ordered Ga0.8Al0.2Sb in R3m, rhombohedral by r2SCAN+rVV10 -> rms displacement at 298 K (Ga, c) 0.109 Å, rms displacement at 298 K (Ga, perpendicular to c) 0.111 Å, rms displacement at 298 K (Al, c) 0.107 Å, rms displacement at 298 K (Al, perpendicular to c) 0.111 Å, rms displacement at 298 K (Sb, c) 0.101 Å, rms displacement at 298 K (Sb, perpendicular to c) 0.104 Å
ZnTe in P63mc by r2SCAN+rVV10 -> rms displacement at 298 K (Zn, c) 0.124 Å, rms displacement at 298 K (Zn, perpendicular to c) 0.125 Å, rms displacement at 298 K (Te, c) 0.106 Å, rms displacement at 298 K (Te, perpendicular to c) 0.109 Å
NaH6TeO6F in R3, rhombohedral by r2SCAN+rVV10 -> rms displacement at 298 K (O, c) 0.112 Å, rms displacement at 298 K (O, perpendicular to c) 0.115 Å, rms displacement at 298 K (F, c) 0.132 Å, rms displacement at 298 K (F, perpendicular to c) 0.115 Å
BeHgTe2 in Cm, monoclinic by r2SCAN+rVV10 -> rms displacement at 298 K (Te, a) 0.113 Å, rms displacement at 298 K (Te, b) 0.118 Å, rms displacement at 298 K (Te, c) 0.109 Å
CH3CsN2O in P212121, orthorhombic by r2SCAN+rVV10 -> rms displacement at 298 K (O, a) 0.152 Å, rms displacement at 298 K (O, b) 0.162 Å, rms displacement at 298 K (O, c) 0.180 Å, rms displacement at 298 K (N, a) 0.157 Å, rms displacement at 298 K (N, b) 0.182 Å, rms displacement at 298 K (N, c) 0.148 Å
CdCu2GeSe2S2 in C2, monoclinic by r2SCAN -> rms displacement at 298 K (Ge, a) 0.089 Å, rms displacement at 298 K (Ge, b) 0.092 Å, rms displacement at 298 K (Ge, c) 0.092 Å, rms displacement at 298 K (Se, a) 0.105 Å, rms displacement at 298 K (Se, b) 0.102 Å, rms displacement at 298 K (Se, c) 0.100 Å
AgBiIn4S8 in R3m by r2SCAN -> rms displacement at 298 K (S, c) 0.111 Å, rms displacement at 298 K (S, perpendicular to c) 0.105 Å
HgCd2Se3 in Cc by r2SCAN+rVV10 -> rms displacement at 298 K (Se, a) 0.141 Å, rms displacement at 298 K (Se, b) 0.140 Å, rms displacement at 298 K (Se, c) 0.143 Å
AlCdCuTe3 in Cm, monoclinic by r2SCAN+rVV10 -> rms displacement at 298 K (Al, a) 0.112 Å, rms displacement at 298 K (Al, b) 0.114 Å, rms displacement at 298 K (Al, c) 0.113 Å, rms displacement at 298 K (Te, a) 0.111 Å, rms displacement at 298 K (Te, b) 0.113 Å, rms displacement at 298 K (Te, c) 0.110 Å
MnMg4Te5 in I-4, tetragonal by r2SCAN+rVV10 -> rms displacement at 298 K (Mg, c) 0.143 Å, rms displacement at 298 K (Mg, perpendicular to c) 0.142 Å, rms displacement at 298 K (Mn, c) 0.140 Å, rms displacement at 298 K (Mn, perpendicular to c) 0.139 Å, rms displacement at 298 K (Te, c) 0.131 Å, rms displacement at 298 K (Te, perpendicular to c) 0.130 Å
Cu2CdSnTe3S in Cm by r2SCAN+rVV10 -> rms displacement at 298 K (Sn, a) 0.112 Å, rms displacement at 298 K (Sn, b) 0.110 Å, rms displacement at 298 K (Sn, c) 0.105 Å, rms displacement at 298 K (Te, a) 0.115 Å, rms displacement at 298 K (Te, b) 0.111 Å, rms displacement at 298 K (Te, c) 0.113 Å
V3NiO8 in P1, triclinic by r2SCAN+U -> rms displacement at 298 K (Ni, a) 0.064 Å, rms displacement at 298 K (Ni, b) 0.068 Å, rms displacement at 298 K (Ni, c) 0.067 Å, rms displacement at 298 K (V, a) 0.070 Å, rms displacement at 298 K (V, b) 0.063 Å, rms displacement at 298 K (V, c) 0.066 Å